Compound; Space group; Case; Method; Remark; Net moment [μB/atom]; measured
MnGa2S4; -; sheet, +0.75% biaxial strain in its plane; PBE+rVV10L; -; 0.63; -
β-chromium phosphate; Cmcm; +3% biaxial strain in the (001) plane; r2SCAN meta-GGA; not the ground state; 0.50; -
MnPtNi6; P4/mmm; on the lattice of MnCoNi6; vdW-DF-C09; -; 0.65; -
BiTiO3; P4mm; -; DFT-LDA; -; 0.00; -
inverse spinel iron(II,III) oxide; -; -0.8% biaxial strain in the (001) plane; GGA-PBEsol; -; 0.57; unstrained Fe3O4 (spinel, Fd-3m): saturation moment per atom = 0.6 μB
orthorhombic Mn2Ni3O7; Cmc21; -; PBE+U; -; 0.83; -
monoclinic F11Hf2KNi; C2/m; -; PBE+U; -; 0.13; -
cubic Mn2SnV; Fm-3m; -; revPBE; doubtful; 0.25; -
NaLaRuTaO6; F-43m; -; GGA-PBE; -; 0.09; -
monoclinic F7SrV; P21/m; -; PBE+U; -; 0.00; -
orthorhombic HfO8Ti2W; Imm2; -0.8% uniaxial strain along [010]; GGA-PBEsol; -; 0.14; -
rhombohedral Cd2NiO6W; R-3; -; PBE+U; -; 0.00; -